Computed values

aqueous cleavage of the Ti-N bond of Ti(NH2)3-NHTi(NH2)3 (a cluster model of a nitrogen-rich nitride of Ti) by H2O2 (keeping its O-O bond), 3 further explicit waters, etchant at 1 mol/L, a path on which the metal first binds the new group | ωB97M-V/C-PCM//B3LYP-D4 (remark: this method missed its lab check; includes the metal's uptake of water; the metal may hold too few waters; forms with a further bridge, which can be much lower, were left out) | G(TS4) − G(separated reactants) for Ti-N cleavage at 25 °C: -404.9 kJ mol⁻¹